[hybrid DFT (HSE06)] Ag2PdF4 (P4/mmm): computed E_g = 2.41 eV
[r2SCAN+rVV10] Ag5PTe4 (Cmc21): computed E_g = 0.28 eV
[DFT (r2SCAN)] LaGdMgHfO6 (P21): computed E_g = 4.70 eV
[hybrid DFT (HSE06)] K2S (P63/mmc): computed E_g = 3.24 eV